r2SCAN+rVV10 run on FeNb3Se10 [Pm] finished: ρ = 6.13 g/cm3, energy above the lowest-energy combination of other phases = 33 meV/atom, E_coh per atom = 4.43 eV/atom, total density of states (TDOS) at E_F = 0.15 per eV per atom; vs experimental value: FeNb3Se10 (P21/m): density = 6.15 g/cm³
DFT-r2SCAN run on Mg4Ti5NbO16 [P1], (001) surface finished: surface energy = 0.82 J/m²
DFT-r2SCAN run on Cu2CdTiSeS3 [Cm], neutral Cu vacancy, Cu-rich finished: formation energy = 0.94 eV
DFT-r2SCAN run on Cu2Ga2Se3S [C2], neutral Cu vacancy finished: vacancy-induced Δμ_tot = 0.00 μB
DFT-r2SCAN run on Cs₂Li₂P₂Se₆ [P2₁/c, monoclinic] finished: ΔH_f = -0.95 eV/atom
DFT-r2SCAN run on Al₉Pt₄Sc₁₁ [Cmmm, orthorhombic] finished: bulk modulus K = 97 GPa
DFT-r2SCAN run on Ag₁₃Au₃ [Amm2, orthorhombic] finished: G-modulus = 29 GPa, tensile modulus = 79 GPa
r2SCAN+rVV10 run on LiO₃W [R3c, rhombohedral] finished: atomic volume = 10.3 A^3/atom